Calculated properties

berndtite (SnS$_{2}$) (No. 164); DFT-LDA (remark: the highest polar mode's); Γ-point TO mode frequency 336 cm⁻¹